Computed values

Q: What does r2SCAN give for Ba2Eu(BO3)2 (Cm, monoclinic)?
A: The magnetic moment per atom is 0.6 Bohr magnetons per atom.